DFT results

Cu4MnTe4 (C2/m), wavelength: 633, thickness: 10 | r2SCAN | CIELAB b* -4 | CIELAB chroma 4 | solar absorptance of a flat surface 59 % | light transmittance τ_v of a layer of thickness 10 nm under daylight illumination 48 % | spectral bandwidth of optical hyperbolicity 0.00 eV | polarization contrast in reflectance at 633 nm 5 points
cubic Fe7Co (No. 229), wavelength: 633, thickness: 10 | r2SCAN | CIELAB b* 0.0 | CIELAB chroma 1 | solar absorptance of a flat surface 39 % | light transmittance τ_v of a layer of thickness 10 nm under daylight illumination 24 % | spectral bandwidth of optical hyperbolicity 0.00 eV | polarization contrast in reflectance at 633 nm 0 points
Sc7In3 (Immm), wavelength: 633, thickness: 10 | PBEsol | CIELAB b* 3 | CIELAB chroma 5 | solar absorptance of a flat surface 46 % | light transmittance τ_v of a layer of thickness 10 nm under daylight illumination 36 % | spectral bandwidth of optical hyperbolicity 0.00 eV | polarization contrast in reflectance at 633 nm 9 points
hexagonal Pd2SbTe (No. 187), wavelength: 633, thickness: 10 | r2SCAN | CIELAB b* 4 | CIELAB chroma 4 | solar absorptance of a flat surface 29 % | light transmittance τ_v of a layer of thickness 10 nm under daylight illumination 31 % | spectral bandwidth of optical hyperbolicity 0.00 eV | polarization contrast in reflectance at 633 nm 8 points